We ran r2SCAN+rVV10 on PtRhTe4 (#10) and found that its calculated monolayer bandgap E_g is 0.00 eV.
When the (10-14) surface of KTlO2 (R-3m) (ending in O over KTl, from the bulk band edges) is calculated with HSE06 hybrid DFT, the EA is 3.2 eV.